First-principles data

B3LYP-D4/C-PCM gives the second transition state in the aqueous cleavage of the Si-O bond of Si(OH)2-O in the ring Si(OH)2O(SiH2O)2 (a cluster model of strained SiO2) by HF2⁻ with NH4⁺ (3 further explicit waters, etchant at 1 mol/L, its parts already together, associative path; at this point: Si-O breaks and 2 H transfers) an interatomic distance r(Si-O) for the bond to the departing group of 2.240 Å and an abs(ν_imag) of 230 cm^-1. B3LYP-D4/C-PCM predicts that the third intermediate (INT3) in the aqueous hydrolysis of the Si-O bond of SiF3-OSi(OH)3, a cluster model of SiO2 (1 further explicit water, in pure water, associative path; at this point: adduct) has an interatomic distance r(Si-O) for the bond to the departing group of 1.885 Å. B3LYP-D4/C-PCM predicts that the first transition state in the aqueous cleavage of the Si-O bond of SiF-O at a corner of the prism Si6O9, on the edge between its two triangles, whose other corners bear H (a cluster model of SiO2) by H3PO4 (3 further explicit waters, etchant at 1 mol/L, associative path; at this point: Si-O forms) has an interatomic distance r(Si-O) for the bond to the departing group of 1.633 Å, an abs(ν_imag) of 107 cm^-1, a silicon–oxygen separation along the forming bond of 2.291 Å and a ∠(forming bond, bond to LG) of 82 deg. B3LYP-D4/C-PCM gives the first intermediate in the aqueous cleavage of the Si-O bond of SiF3-OHf(OH)3 (a cluster model of a silicate of Hf) by HF with H3O⁺ (3 further explicit waters, etchant at 1 mol/L, its parts already together, associative path; at this point: adduct) an interatomic distance r(Si-O) for the bond to the departing group of 1.628 Å. B3LYP-D4/C-PCM gives the first transition state for cleavage of the Si–O bond in the SiGe cluster model SiH(GeH3)2-OH by HF2⁻ in aqueous solution (3 further explicit waters, etchant at 1 mol/L, associative path; at this point: Si-F forms) an interatomic distance r(Si-O) for the bond to the departing group of 1.688 Å, an abs(ν_imag) of 129 cm^-1, a silicon–fluorine separation along the forming bond of 2.158 Å and a ∠(forming bond, bond to LG) of 84 deg. ωB97X-D3(BJ) predicts that the gas-phase formation of SiHI2OCH(CH3)2 and H2 from SiH2I2 and CH3CH(CH3)OH by protonolysis has a Si-O distance (new bond, first product) of 1.62 Å, a Mayer bond order of the new Si-O bond in the first product of 1.28, a Hirshfeld charge of Si in the first product of 0.32 e, a newly formed H–H bond length in the second product of 0.76 Å and a H–H Mayer bond order (newly formed bond, second product) of 1.00. B3LYP-D4/C-PCM predicts that the third transition state in the aqueous cleavage of the Si-O bond of Si(OH)3-OSi(OH)2F (a cluster model of SiO2) by HF with H3O⁺ (3 further explicit waters, etchant at 1 mol/L, its parts already together, associative path; at this point: Si-O breaks and H transfer) has an interatomic distance r(Si-O) for the bond to the departing group of 1.982 Å and an abs(ν_imag) of 320 cm^-1. B3LYP-D4/C-PCM predicts that INT1 for F⁻-mediated Si–O bond cleavage in SiF3–OSi(OH)3 (SiO2 cluster model) in water (2 further explicit waters, etchant at 1 mol/L, associative path; at this point: adduct) has an interatomic distance r(Si-O) for the bond to the departing group of 1.634 Å. ωB97X-D3(BJ) gives the gas-phase formation of SiI2(OCH3)2 and CH3OH from SiI(OCH3)3 and HI by protonolysis a R_Si–O (reacting bond in reactant 1) of 1.62 Å, a Mayer bond index for the Si-O bond that reacts in the first reactant of 1.26, a q(Si) (Hirshfeld, reactant 1) of 0.48 e, a second reactant's reacting H–I bond length of 1.61 Å and a Mayer bond order of the second reactant's reacting hydrogen–iodine bond of 0.99. B3LYP-D4/C-PCM predicts that the second transition state in the aqueous cleavage of the Si-O bond of Si(OSiH3)2(O⁻)-OSiH3 (a cluster model of SiO2 in an alkali) by acid hydrolysis with H3O⁺ (3 further explicit waters, etchant at 1 mol/L, associative path; at this point: H transfer) has an interatomic distance r(Si-O) for the bond to the departing group of 1.760 Å and an abs(ν_imag) of 443 cm^-1. B3LYP-D4/C-PCM predicts that the first intermediate in the aqueous cleavage of the Si-N bond of Si(SiH3)(NH2)2-NHSiH3 (a cluster model of silicon-rich nitride) by HF with H3O⁺ (3 further explicit waters, etchant at 1 mol/L, its parts already together, associative path; at this point: adduct) has a Si–O bond distance (new bond) of 1.868 Å. B3LYP-D4/C-PCM gives intermediate II of the aqueous-phase acid hydrolysis of Si–O in Si(OH)2F–OSi(OH)3 (SiO2 cluster) with H3O⁺ (2 further explicit waters, etchant at 1 mol/L, associative path; at this point: adduct) an interatomic distance r(Si-O) for the bond to the departing group of 1.848 Å.